First-principles data

HSE06 on r²SCAN geometries run on amorphous InGaZnO₄, Ga atom (bonded to 4 O; 2.99 Å from the defect) at an O vacancy holding one H (charge +1; as H on metal; the missing O was bonded to 3 In and 1 Zn; nearest metals Zn at 2.1 Å, In at 2.1 Å, In at 2.6 Å, In at 2.8 Å and Ga at 3.0 Å) (remark: such values missed their lab check; a learned potential made the glass; the structure isn't a minimum in HSE06) finished: quadrupole coupling C_Q of ⁷¹Ga = -16.7 MHz